Calculated properties

According to HSE, Ta2WMo2O14 [P-1] has a computed Eg^dir of 3.52 eV and a computed energy gap including spin-orbit interaction of 3.40 eV.

At the r²SCAN level, Ru1 Tc2 Ti3 [Cmmm] shows an E_form of -0.64 eV atom⁻¹.

According to r²SCAN+rVV10, Be1 Ga2 P4 Sn1 [I-4] has a K0 of 86 GPa.

According to GGA-PBEsol, Zr28Ti8In8Pb5SnC20Bi6Te [Cm] has a crystallographic density Dx of 7.72 g cm⁻³, a formation energy ΔEcp relative to the most competing phases of 56 meV/atom and a total density of states (TDOS) at EF of 0.28 per eV per atom.

According to r²SCAN, a Mo3 Sc1(11-20) slab [P3m1] has a surface energy γ of 2.44 J/m².

According to r²SCAN, H2 O1 Zn1 [P3m1] has a crystallographic density Dx of 3.42 g cm⁻³, a formation energy ΔEcp relative to the most competing phases of 88 meV/atom and a cohesive energy per atom of 2.98 eV atom⁻¹.

According to G0W0 with the Bethe-Salpeter equation (from r²SCAN), Ca3 O5 Si1 [P6_3mc] has a computed Eg^opt (G0W0+BSE) of 4.74 eV, an energy of the lowest-lying direct excitonic state at the G₀W₀+BSE level of 4.75 eV and a computed binding energy of the exciton associated with the optical gap of 0.53 eV.

At the HSE level, Ir1 Lu2 O6 [P4_2/mnm] shows a computed Eg^dir of 1.70 eV.

At the r²SCAN level, Mn1 Ni2 Pt3 [P-3m1] shows a cell volume per atom of 13.8 Å^3/atom.

According to r²SCAN+rVV10, Ca5 Ge2 S4 Se4 Sr1 [Cm] has a cell volume per atom of 25.0 Å^3/atom.

At the r²SCAN level, Na2CaSiO4 [P213] shows a crystallographic density Dx of 2.87 g cm⁻³ and a cohesive energy per atom of 5.14 eV atom⁻¹. As measured, it has a density of 2.79 g/cm³ (isometric).

According to r²SCAN+rVV10, Ca2 Cd2 S5 Sr1 [R3m] has a cell volume per atom of 22.4 Å^3/atom.

At the r²SCAN+rVV10 level, Se3 Si2 Te4 Zr2 [P-1] shows an E_form of -0.79 eV atom⁻¹.

According to HSE, As2 Be1 O8 Ti1 [I-4] has a computed VBM–CBM gap of 5.27 eV.

According to r²SCAN, Hf1 Rh2 Sn1 [P6_3/mmc] has a shear modulus μ of 53 GPa and a modulus of elasticity of 145 GPa.

At the HSE level, Ga15 In1 N16 [I-43m] shows a computed energy gap including spin-orbit interaction of 2.75 eV, a crystallographic density Dx of 6.19 g cm⁻³ and a formation energy ΔEcp relative to the most competing phases of 26 meV/atom.